Computed values

harmonic transition-state theory on rev-vdW-DF2 predicts that the reaction Cu(acac)2* → Cu(acac)* + acac* on Al-terminated θ-CuAl2(001) precovered with 10.9 O per nm² (1.83 nm² cell, acac: acetylacetonate) (remark: this method missed its lab check on clean surfaces' barriers; the surface itself rearranges; the layer rearranges into a lower form than its reference; an adsorbed state may be short-lived; it may split as it lands; the layer has a lower arrangement that the search missed; counts from the reactant's rearranged layer; the top may be too high, as its layer is in a higher form than the reactant's; only an estimate, as no saddle converged; further bonds break past the saddle) has a log10 of the rate constant of the forward reaction in s⁻¹ at 200 °C of 10.4, a log10 of the rate constant of the forward reaction in s⁻¹ at 300 °C of 10.6 and a log10 of the rate constant of the forward reaction in s⁻¹ at 400 °C of 10.7.

hybrid DFT (HSE06) predicts that interstitial C (C_i) in c-In2O3 (using elemental reference phases for the atomic chemical potentials) (remark: a lower state may be missing; not checked against measurements) has a formation energy with the Fermi level at midgap of -0.81 eV, a preferred defect charge q with the electron chemical potential at mid-gap of 4 e and a defect formation energy at the valence band maximum (q = +4) of -6.02 eV.

RPBE//rev-vdW-DF2 gives SiH3* dissociation to SiH2* and H* on Mo/Si-terminated t-MoSi2(110) a forward barrier Ea,fwd, referenced to the adsorbed reactant of 0.23 eV.

RPBE-D3//r2SCAN+rVV10 gives Me2AlCl on silicon(100)-(2×1) with one Cl atom on each dimer atom (coverage 0.85 × 10¹⁴ cm⁻², molecular state) (remark: not checked against measurements; at best metastable, as a reacted form is lower in r2SCAN+rVV10) an adsorption energy referenced to half a gas-phase [AlMe2Cl]2 molecule of 0.27 eV.

HSE06-D3(BJ)//r2SCAN+rVV10 gives the ligand transfer F* + AlCl(CH3)2 → Cl* + AlF(CH3)2, which hands Cl to a top Al atom (originally bonded to 3 O and 3 F; already with 2 Cl in place of as many F) on fluorinated α-Al2O3(0001) with 15.3 F/nm² (1.37 nm² surface cell) (remark: r2SCAN+rVV10 missed its lab check on barriers; a lower path may exist; a surface atom is also pulled from its site) an intrinsic barrier from the adsorbed state of 1.62 eV, an energy of the transition state relative to the isolated reactants of 1.10 eV and an Ea,rev (from an intermediate) of 1.30 eV.

DFT (r2SCAN) predicts that interstitial C (C_i) in cubic RuSi (space group No. 221) (ground-state configuration, C adjacent to 2 Si and 4 Ru) has a C Bader charge of -1.96 e and a Bader atomic volume of carbon of 9.7 Å^3.

harmonic transition-state theory on RPBE//rev-vdW-DF2 gives CH3CH(CH3)OH* → CH3CH(CH2)OH* + H* on Ir(111) already carrying 11.6 × 10¹⁴ F adatoms/cm² (surface cell area 1.03 nm²) (remark: any barrier to entering the layer is left out; may be too fast, as any rise to the separated fragments isn't counted) a decadic logarithm of the reactive sticking coefficient at 300 °C in the absence of blocking by the layer of -3.5.

r2SCAN+rVV10 predicts that antipolar orthorhombic (Pbca) ZrO2 co-doped with 3.12 cat.% Sc and 3.12 cat.% Ta (relaxed lattice parameters and positions (zero stress), one Zr30ScTaO64 SQS, no configurational averaging) (remark: not checked against measurements) has an energy relative to the polar orthorhombic Pca2_1 phase of -14.0 meV per formula unit.

harmonic transition-state theory on r2SCAN+rVV10//rev-vdW-DF2 gives AlH(N(CH3)3)(ads) → AlH(ads) + N(CH3)3(ads) on IrAl(110) (Al/Ir-terminated) (remark: the same calculation in rev-vdW-DF2 missed its lab check on barriers; the saddle has no imaginary mode on a rigid slab) a base-10 logarithm of the per-site reverse rate constant in s⁻¹ at 300 °C and unit coverages of 7.1.

transition-state theory on HSE06-D3(BJ)//r2SCAN+rVV10 gives the reaction O-H* + MoO2Cl2 → O-MoO2Cl* + HCl at a full inhibitor layer of pinacolborane (bound by HBpin + H* → BC6H12O2* + H2; 2.8 per nm²), less one molecule per cell, on a-SiO2 with an OH site density of 4.1 sites/nm² (1.45 nm² supercell, gas pressure 10 Pa) (remark: not checked against measurements; one patch of a glass that a learned potential made; the slab has a lower form; with estimated vibrations) an Arrhenius activation energy of the reaction from the adsorbed state at 400 °C of 0.68 eV, a log10 of the first-order rate constant for reaction of the adsorbed species, in s⁻¹, at 400 °C of 6.7, a base-10 logarithm of the reverse rate coefficient in s⁻¹ at 400 °C of 10.5, an Ea,des of the gaseous product at 400 °C (Arrhenius) of 0.38 eV, a log10 of the first-order rate constant for desorption of the gaseous product in s⁻¹ at 400 °C of 12.8 and a log10 of the reaction probability at 400 °C of -5.1.

LAK on r2SCAN geometries gives an O atom (bonded to 2 In and 1 Zn at 1.91 to 2.16 Å) in non-crystalline InGaZnO4 formed by cooling at 270 kelvin per picosecond (sample 5, generated by quenching, no defect introduced) (remark: such values missed their lab check; a learned potential made the glass) a ¹⁷O quadrupole coupling C_Q (eQV_zz/h) of 1.94 MHz.

DFT (r2SCAN) predicts that Sn at the coincidence interface of Cu(111) with β-Si3N4(0001) (one solute atom per 0.50 nm², matched at 9:1 surface cells, rotated by 0°, Si3N4 strained by -0.3% and -0.3%) (remark: this method missed its lab check; an idealized interface, with no sites tried inside the Si3N4; the conductor would break within itself first; the fracture surfaces are metastable) has a Δ(2γ_int) per solute atom in the Rice-Wang model, solute on the Cu fracture surface (negative = embrittling) of -1.23 eV and a W_sep(segregated) − W_sep(clean), solute on the Cu free surface of -0.40 J m⁻².

LAK on r2SCAN geometries gives 1.85 at.% P-substituted Ge (Fd-3m, impurity density 8.1×10²⁰ cm⁻³) (periodic dopants in charge state q = 0, undoped lattice parameters from r2SCAN, w/o SOC, CB edge taken as Ec(L)) (remark: not checked against measurements) a n/ND of 1.

harmonic transition-state theory on r2SCAN+rVV10//rev-vdW-DF2 gives the reaction Rh(acac)(cod)* → Rh(cyclo[CH2CH2CHCHCH2CHCHCH])(acac)* + H* on Rh(111) precovered with 1.3 acac per nm² (1.57 nm² cell, acac: acetylacetonate, cod: 1,5-cyclooctadiene) (remark: the same calculation in rev-vdW-DF2 missed its lab check on clean surfaces' barriers; any barrier to entering the layer is left out; the slab's lower magnetic state isn't used; may be too fast, as any rise to the separated fragments isn't counted) a decadic logarithm of the reactive sticking coefficient at 300 °C in the absence of blocking by the layer of 0.0.

PBE0-D3(BJ) predicts that the gas-phase reaction Sn(NEt2)4 + H2S → Sn(NEt2)3(SH) + HNEt2 (remark: not checked against measurements; the reactants first form a complex; the barrier from the reactants' complex may be much higher) has an enthalpy of activation at 298 K (one step, relative to separated reactants) of -16.6 kJ mol⁻¹ and a ΔS_act at 298 K, 1 bar (one step, reactants at infinite separation) of -160 J/(mol K).

B2GP-PLYP-D3(BJ)//ωB97X-D3(BJ) predicts that the gas-phase dissociative electron attachment e⁻ + MoO2EtCl → MoO2Cl⁻ + C2H5 (remark: not checked against measurements; a ground state's spin is unsure) has a thermochemical onset at 0 K of 0.68 eV.